Co₃Rh₂ in #139 / PBEsol+SOC / magnetic moment per atom 1.0 μ_B/atom
alpha-oxygen (O) / rVV10+SOC / magnetic moment per atom 1.0 μ_B/atom
Ti₃Si in #225 / HSE06 / magnetic moment per atom 0.5 μ_B/atom
Fe₂WCSn in #123 / PBEsol / magnetic moment per atom 0.7 μ_B/atom
CrPd5Cu2 in I4/mmm, on the lattice of CrNi5Cu2 / PBEsol / magnetic moment per atom 0.3 μ_B/atom
TlOsBr₆ in #166, -0.75% [112̄0] uniaxial strain / PBEsol / magnetic moment per atom 0.0 μ_B/atom
Al₂Fe₅Cr in #139, +2.4% strain along the [001] axis, no transverse cell relaxation / PBEsol / magnetic moment per atom 0.5 μ_B/atom
CrFe2Ni5 in I4/mmm, -2% biaxial strain in the (001) plane / PBEsol (remark: doubtful) / magnetic moment per atom 0.6 μ_B/atom
Ti2FeN in P63/mmc, on the lattice of Hf2FeN / PBEsol+SOC / magnetic moment per atom 0.3 μ_B/atom
FeCSi in #12, using the FeBSi cell parameters / PBEsol / magnetic moment per atom 0.1 μ_B/atom
fluorite AmO₂ / HSE12 / magnetic moment per atom 1.7 μ_B/atom
Sn₂HfFeMn in #119 / r2SCAN / magnetic moment per atom 1.2 μ_B/atom
HfMnO4 in P21/c / optB88-vdW / magnetic moment per atom 0.0 μ_B/atom
Au₅VAs in #123 / PBEsol (remark: not the ground state) / magnetic moment per atom 0.4 μ_B/atom
rutile VO₂ / PBEsol+SOC / magnetic moment per atom 0.3 μ_B/atom
PdCo₂V₄Mn in #139, using the MnFe₄Co₂Pd cell parameters / PBEsol / magnetic moment per atom 0.6 μ_B/atom